| crystal | symmetry | theory | calculated E_gap [eV] |
|---|---|---|---|
| beta-Zn2V2O7 | C2/m | HSE06 | 3.58 |
| monoclinic SnGa₂MgN₄ | Pc | G0W0 with spin-orbit coupling | 2.82 |